Compound  Case  Functional  Remark  Bader charge of the reacting Ti atom at the transition state [e]  Bader charge of the reacting O atom at the transition state [e]  Bader charge of the reacting C atom at the transition state [e]  Bader charge of the reacting Cl atom at the transition state [e]
adsorbate-free anatase TiO2(101)  ligand transfer O* + CCl4 → O-CCl3* + Cl*, which hands Cl to a top Ti atom (originally bonded to 5 O), 1.55 nm² cell  r2SCAN+rVV10  the saddle may be that of another motion  2.32  -1.08  0.49  -0.66